When cubic V-Rh compound VRh3 in Pm-3m is calculated with TM, the density of states N(E) averaged over approximately E_F ± 0.4 eV is 0.720 states/eV per atom.
We ran r2SCAN on a neutral Cu-on-Al antisite in CaCu2Al in P63/mmc (32-atom cell) and found that its density of states N(E) averaged over approximately E_F ± 0.4 eV is 0.424 states/eV per atom.
We ran LDA on tetragonal nickel zinc germanide (Ni6ZnGe) in P4/mmm and found that its density of states N(E) averaged over approximately E_F ± 0.4 eV is 1.206 states/eV per atom, its DOS spin polarization near E_F is -7.26 % and its maximum local spin moment is 0.079 μ_B.
We ran r2SCAN+rVV10 on trigonal cesium manganese vanadium chloride (CsMnVCl6) in P312 (remark: doubtful: the run may have ended in a false, metastable or unconverged electronic or spin state) and found that its density of states N(E) averaged over approximately E_F ± 0.4 eV is 0.414 states/eV per atom.
When a neutral N interstitial in TiTaAl4 in I-4m2 (24-atom cell) is calculated with PBEsol, the density of states N(E) averaged over approximately E_F ± 0.4 eV is 0.517 states/eV per atom.
When a neutral Co vacancy (V_Co) in rhombohedral cobalt copper oxide (CoCuO3) in R-3 (cell size N_atoms = 40) is calculated with MS-B86bl, the density of states N(E) averaged over approximately E_F ± 0.4 eV is 0.399 states/eV per atom, the DOS spin polarization near E_F is -27.35 %, the total spin magnetic moment of the cell is 18.84 μ_B and the maximum local spin moment is 0.849 μ_B.
We ran r2SCAN+SOC on Mg substituting for Rh in TiRh3 in Pm-3m (1 in 24) and found that its density of states N(E) averaged over approximately E_F ± 0.4 eV is 0.837 states/eV per atom.
We ran r2SCAN+rVV10 on tetragonal Ru-Ir-Co compound RuIrCo in I4mm and found that its density of states N(E) averaged over approximately E_F ± 0.4 eV is 1.069 states/eV per atom, its DOS spin polarization near E_F is -14.52 % and its maximum local spin moment is 1.745 μ_B.
We ran GAM on Ti4RuNi3 in P4/mmm and found that its density of states N(E) averaged over approximately E_F ± 0.4 eV is 1.285 states/eV per atom.
We ran TPSS on cubic Nb-V-Cr compound NbVCr4 in F-43m and found that its density of states N(E) averaged over approximately E_F ± 0.4 eV is 1.180 states/eV per atom.
We ran N12 on a neutral Mn vacancy (V_Mn) (site 1 of 2) in tetragonal manganese platinum nitride (Mn3PtN) in P-4m2 (cell size N_atoms = 40) and found that its density of states N(E) averaged over approximately E_F ± 0.4 eV is 0.825 states/eV per atom, its DOS spin polarization near E_F is -0.10 %, its total spin magnetic moment of the cell is 4.628 μ_B and its maximum local spin moment is 3.177 μ_B.
We ran PBEsol on a Pt substitutional on Ir (Pt_Ir) in tetragonal calcium iridium germanide (CaIr2Ge2) in I4/mmm (1 in every 10 substituted) and found that its density of states N(E) averaged over approximately E_F ± 0.4 eV is 0.307 states/eV per atom.
We ran r2SCAN on a Zn substitutional on Cu (Zn_Cu) in orthorhombic LaCu2Sb2S2O4 in Fmmm (1 in every 6 substituted) and found that its density of states N(E) averaged over approximately E_F ± 0.4 eV is 0.285 states/eV per atom.
We ran HSE06 on a neutral Co vacancy (V_Co) (site 1 of 6) in monoclinic Ta-Nb-Mo-Co compound Ta2NbMoCo12 in C2 (cell size N_atoms = 32) and found that its density of states N(E) averaged over approximately E_F ± 0.4 eV is 0.458 states/eV per atom.
When a Mo substitutional on Au (Mo_Au) in purple plague (AuAl2) (Mo doping level: 12.5%) is calculated with SCAN, the density of states N(E) averaged over approximately E_F ± 0.4 eV is 0.338 states/eV per atom.
We ran LDA+SOC on a neutral Mg-on-Cu antisite defect (Mg_Cu) in rhombohedral Mg-Y-Cu compound Mg3Y2Cu in R-3m (cell size N_atoms = 24) and found that its density of states N(E) averaged over approximately E_F ± 0.4 eV is 1.030 states/eV per atom.
We ran r2SCAN on an In substitutional on Sn (In_Sn) in monoclinic lanthanum silver tin germanide (La3Ag4Sn2Ge2) in C2/m (1 in every 6 substituted) and found that its density of states N(E) averaged over approximately E_F ± 0.4 eV is 0.316 states/eV per atom.
When hexagonal potassium nitride in P6_3/mcm is calculated with PBEsol, the density of states N(E) averaged over approximately E_F ± 0.4 eV is 0.835 states/eV per atom.
When a neutral Ga vacancy (V_Ga) (site 2 of 4) in triclinic ordered Ga0.7Al0.3 in P-1 (cell size N_atoms = 30) is calculated with HSE06, the density of states N(E) averaged over approximately E_F ± 0.4 eV is 0.349 states/eV per atom.
We ran MS-B86bl on a W substitutional on Mn (W_Mn) (next to 7 Al and 5 Mn) in gamma2-Mn5Al8 in R3m (1 in every 10 substituted) and found that its density of states N(E) averaged over approximately E_F ± 0.4 eV is 0.596 states/eV per atom, its DOS spin polarization near E_F is -16.80 %, its total spin magnetic moment of the cell is 24.33 μ_B and its maximum local spin moment is 2.956 μ_B.
When Mn6GeSi in P4/mmm is calculated with r2SCAN+rVV10, the density of states N(E) averaged over approximately E_F ± 0.4 eV is 0.673 states/eV per atom, the DOS spin polarization near E_F is -33.33 % and the maximum local spin moment is 3.317 μ_B.
When Ir8ZnSn15 in F-43m is calculated with AM05, the density of states N(E) averaged over approximately E_F ± 0.4 eV is 0.465 states/eV per atom.
We ran r2SCAN on PdAu4 in I4/m and found that its density of states N(E) averaged over approximately E_F ± 0.4 eV is 0.304 states/eV per atom.
We ran r2SCAN+SOC on triclinic Rh-Ir-Pt compound Rh15Ir2Pt19 in P-1 (two widely spaced dopants) and found that its density of states N(E) averaged over approximately E_F ± 0.4 eV is 1.429 states/eV per atom.
We ran vdW-DF3-opt2 on a neutral O interstitial in ScZrSi in P4/nmm (24-atom cell) and found that its density of states N(E) averaged over approximately E_F ± 0.4 eV is 0.732 states/eV per atom.
We ran PBEsol on a neutral Ga vacancy (V_Ga) (next to 7 Rh and 1 Ru) in trigonal Ru-Rh-Ga compound RuRh2Ga3 in P-3m1 (cell size N_atoms = 36) (remark: doubtful) and found that its density of states N(E) averaged over approximately E_F ± 0.4 eV is 0.358 states/eV per atom.
We ran r2SCAN on triclinic Mg-Zr-In compound MgZr5In6 in P-1 and found that its density of states N(E) averaged over approximately E_F ± 0.4 eV is 0.542 states/eV per atom.
When a Nb substitutional on Ru (Nb_Ru) in tetragonal ordered Ba0.5Sr0.5RuO3 in I-42m (1 in every 6 substituted) is calculated with optB88-vdW, the density of states N(E) averaged over approximately E_F ± 0.4 eV is 0.534 states/eV per atom, the DOS spin polarization near E_F is -8.66 %, the total spin magnetic moment of the cell is 6.731 μ_B and the maximum local spin moment is 0.963 μ_B.
We ran PBEsol on a Mn substitutional on Cu (Mn_Cu) (site 1 of 2) in monoclinic La-Cu-In compound LaCu6In6 in C2/m (1 in every 12 substituted) and found that its density of states N(E) averaged over approximately E_F ± 0.4 eV is 0.347 states/eV per atom, its DOS spin polarization near E_F is -19.08 %, its total spin magnetic moment of the cell is 3.564 μ_B and its maximum local spin moment is 3.514 μ_B.
We ran PBEsol on a Hg substitutional on Al (Hg_Al) (3-fold site) in hexagonal Ir-Al compound IrAl3 in P6_3/mmc (Hg doping level: 1.85%) and found that its density of states N(E) averaged over approximately E_F ± 0.4 eV is 0.213 states/eV per atom.
When a Cl substitutional on S (Cl_S) (site 3 of 7) in triclinic TaW3S7Te in P1 (1 in every 14 substituted) is calculated with optB88-vdW, the density of states N(E) averaged over approximately E_F ± 0.4 eV is 0.222 states/eV per atom.
When a neutral Mo interstitial (Mo_i) in monoclinic MoReS3Te in Pm (cell size N_atoms = 24) is calculated with v2-sregTM, the density of states N(E) averaged over approximately E_F ± 0.4 eV is 0.502 states/eV per atom.